vdW-DF-C09 run on Zr₃Mg₂ intermetallic in R3̄m finished: DOS within ~0.2 eV of E_F = 1.382 states/eV per atom
PBEsol run on TiRuGa in P-62m finished: DOS within ~0.2 eV of E_F = 0.379 states/eV per atom, Hill-averaged shear modulus G_H = 87.87 GPa, modulus of elasticity (Hill average) = 229.1 GPa, elastic stiffness constant C11 = 309.2 GPa, elastic stiffness constant C12 = 163.3 GPa, elastic stiffness constant C13 = 139.5 GPa
MS-PBEl run on Ni2Ge in P63/mmc, +1% biaxial strain in the (0001) plane finished: DOS within ~0.2 eV of E_F = 0.599 states/eV per atom, E(ε) − E(0) = 4.384 meV atom⁻¹, average in-plane stress (σ_xx + σ_yy)/2 (tensile > 0) = 4.447 GPa
r2SCAN run on molybdenum disilicide (MoSi₂) in P4/mmm, in the MoAl₂ lattice finished: DOS within ~0.2 eV of E_F = 0.581 states/eV per atom, direction-averaged ω_p = 7.452 eV, in-plane Drude plasma frequency = 7.616 eV, intraband plasma frequency ω_p (E ∥ c) = 7.111 eV, ρ_0λ averaged over transport directions = 7.584 10⁻¹⁶ Ω m², (ρλ)_ab = 7.336 10⁻¹⁶ Ω m²
optB88-vdW run on niobium vanadium carbide Nb₄V₂C₃ in P31m finished: DOS within ~0.2 eV of E_F = 0.538 states/eV per atom
OFR2 run on Ti2Nb2CN3 in Imm2 finished: DOS within ~0.2 eV of E_F = 0.407 states/eV per atom
PBEsol run on Al₅N₂AsSb₂ in R3m finished: DOS within ~0.2 eV of E_F = 0.345 states/eV per atom
r2SCAN+D3(BJ) run on 1T-vanadium disulfide, under uniaxial strain of +1.2% in the [112̄0] direction finished: DOS within ~0.2 eV of E_F = 0.336 states/eV per atom, Fermi velocity averaged over the Fermi surface = 1.369 10⁵ m/s, spin polarization around the Fermi energy = 79.57 %, maximum atom-resolved spin moment = 1.111 μB, E(ε) − E(0) = 0.961 meV atom⁻¹, uniaxial tensile stress (negative in compression) = 1.491 GPa